crystal; symmetry; case; theory; remark; result
LiCuGa2Se2S2; C2; +1.2% biaxial strain in the (010) plane; DFT-PBEsol; -; lowest optical phonon at the zone centre (negative if imaginary) 70.80 cm⁻¹
L21 GaNi2Ti; -; -; r²SCAN+SOC; -; density of states within about 0.2 eV of the Fermi level 0.792 states/eV per atom
Sc3Ba3Ge2SbO14; P321; -; DFT (r2SCAN); -; energy of formation -2.88 eV per atom
NbScSrBaO6; Cm; +1% (001) biaxial strain; DFT-PBEsol; -; "energy relative to the unstrained cell 2.428 meV/atom; mean in-plane stress, positive in tension 2.883 GPa"
Rb2LaScS4; P-3m1; -; hybrid DFT (HSE06); -; theoretical smallest direct gap 3.486 eV
RuPt; Pmma; -; AM05; -; "density of states within about 0.2 eV of the Fermi level 1.571 states/eV per atom; mean Fermi velocity 3.023 10⁵ m/s"
strontium zirconium oxide SrZrO3; Pnma; +2% biaxial strain parallel to (001), zero out-of-plane strain; DFT-PBEsol; -; "energy relative to the unstrained cell 11.87 meV/atom; mean in-plane stress, positive in tension 6.679 GPa"
Ru2Ni; P-62m; -; DFT-PBEsol; -; "lowest optical phonon at the zone centre (negative if imaginary) 179.5 cm⁻¹; resistivity from phonons at 300 K (in the basal plane) 27.17 μΩ cm; resistivity from phonons at 300 K (along c) 19.45 μΩ cm; electron-phonon coupling constant λ 0.492; electrons' mean free path at 300 K 3.274 nm"
Ba4SSe3; P4/mmm; -; DFT (LDA); -; volume 33.5 Å³ per atom
titanium molybdenum tungsten carbide Ti4MoWC4; Pm; -1.5% (001) biaxial strain; DFT-PBEsol; -; volume 11.1 Å³ per atom
Ga5AgS4Se4; P-42m; -; DFT (r2SCAN); -; energy of formation -0.71 eV per atom
BaZnTe2O7; Ama2; at 7.5 GPa; DFT (r2SCAN); without LO-TO splitting; top optical phonon 821 cm⁻¹
AlTi4AsN2; P-6m2; -; SCAN; -; density of states within about 0.2 eV of the Fermi level 0.435 states/eV per atom
Ag2Cs3Cl2Br3; I4/mmm; +2% [110] uniaxial strain; DFT (r2SCAN); -; volume 37.8 Å³ per atom
Zn2SiGePAs3; P1; -; hybrid DFT (HSE06); -; theoretical smallest direct gap 1.819 eV
Au4Ca4AsP3; Imm2; -; optB88-vdW; -; energy of formation -0.94 eV per atom